- o-HfO$_{2}$ (Pca2$_{1}$, No. 29), Sr$_{Hf}$-H$_{i}$ pair: r2SCAN (remark: the host may rearrange around Sr_Hf–H_i(+1)) E$_{bind}$ (> 0 is attractive) for Sr$_{Hf}$[0] + H$_{i}$[+] → (Sr$_{Hf}$–H$_{i}$)[+] 0.24 eV